Simulation summary

When LiPt$_{2}$Al$_{4}$ in #123 is calculated with r2SCAN meta-GGA, the mass per unit volume is 7.86 g/cm³, the E$_{compound}$ − E$_{competing}$ phases is 6 meV/atom, the cohesive energy is 4.84 eV per atom and the electronic DOS g(E$_{F}$) is 0.30 per eV per atom.
We ran r2SCANh on SrTeO$_{3}$ in #14 and found that its calculated energy gap is 4.7 eV.
When IrBe in P-6m2 is calculated with r2SCAN meta-GGA, the ΔH$_{f}$ is -0.5 eV per atom.
When Zn$_{4}$Al$_{4}$Sb$_{3}$AsTe$_{4}$ in #6 is calculated with r2SCAN+rVV10, the ΔH$_{f}$ is -0.4 eV per atom.